Calculated properties

- amorphous InGaZnO4 of low density (5.24 g/cm³), Zn atom (with a share of the trapped electrons; neighbours O at 2.01, 2.18 and 2.45 Å; nearest metal Ga at 2.50 Å; 1.44 Å from the defect) at an O vacancy (charge 0; the missing O was bonded to 2 Ga and 1 Zn; nearest metals Zn at 1.4 Å, Ga at 1.7 Å, Ga at 2.8 Å, Ga at 3.6 Å and In at 3.7 Å): DFT-r2SCAN (remark: such values missed their lab check; a learned potential made the glass) electric quadrupole interaction constant C_Q(⁶⁷Zn) -29.7 MHz, asymmetry parameter of the nuclear quadrupole interaction 0.82
- a-In–Ga–Zn–O with cation ratio In:Ga:Zn = 1:1:4, Zn atom (neighbours O at 1.93, 1.93 and 2.03 Å; H at 1.66 Å; nearest metal Zn at 2.92 Å; 1.66 Å from the defect) at an O vacancy holding two H (charge 0; as two H on metals; the missing O was bonded to 4 Zn; nearest metals Zn at 1.9 Å, Zn at 2.0 Å, Zn at 2.1 Å, Zn at 2.1 Å and Zn at 3.7 Å): LAK on r2SCAN geometries (remark: such values missed their lab check; a learned potential made the glass; includes a lasting rearrangement of the glass; the sign means little, as η is near 1) electric quadrupole interaction constant C_Q(⁶⁷Zn) 9.6 MHz, asymmetry parameter of the nuclear quadrupole interaction 0.99
- amorphous InZnO_x (In/Zn = 1/3), Zn atom (bonded to 4 O at 1.90 to 2.10 Å), defect-free, melt-quenched sample 2: r2SCAN with semicore states (remark: such values missed their lab check; a learned potential made the glass) electric quadrupole interaction constant C_Q(⁶⁷Zn) -27.9 MHz
- amorphous In-Ga-Zn oxide (In:Ga:Zn = 2:1:2), Zn atom (bonded to 3 O; 2.88 Å from the defect) at an O vacancy (charge 0; the missing O was bonded to 1 In, 1 Ga and 1 Zn; nearest metals Zn at 1.7 Å, In at 1.8 Å, Ga at 2.4 Å, Zn at 2.9 Å and In at 3.2 Å): HSE06 on r2SCAN geometries (remark: such values missed their lab check; a learned potential made the glass) electric quadrupole interaction constant C_Q(⁶⁷Zn) 49.6 MHz